Calculated properties

Calculations on Br₄ClTl₅ (Immm) with r2SCAN+rVV10 yield an electron effective mass m* of 0.34 m_e.